{"formula": "HfNb₃Pt₄Ge₄", "sg": "Pm", "xc": "r²SCAN", "density [g/cm3]": 13.08, "average nearest-neighbor distance [angstrom]": 2.544, "a [angstrom]": 6.511, "unit cell dimension b [angstrom]": 3.944, "lattice parameter c [angstrom]": 7.556, "conventional unit cell angle β [degrees]": 90.24}
{"formula": "La₆In₂GaGe", "sg": "F222", "xc": "GGA-PBEsol", "cell volume per atom [Å³/atom]": 28.7}